DFT results

HSE06 gives a manganese-on-titanium substitution (Mn_Ti) in anatase titanium(IV) oxide (I4_1/amd) (charge -1, spin 2, about D2d symmetry, nucleus: Mn with 6 O at 1.90 to 2.02 Å, part of the defect and with the most spin) (remark: transition-metal guests' couplings missed their lab check; the orbital term is left out, and may be large) a principal value of A(⁵⁵Mn) with the smallest absolute value of -119 MHz, an intermediate-magnitude principal value of the ⁵⁵Mn hyperfine tensor of -119 MHz, a largest-magnitude principal value of the ⁵⁵Mn hyperfine tensor of -220 MHz and a ⁵⁵Mn A_iso (core-polarisation contribution) of -241 MHz.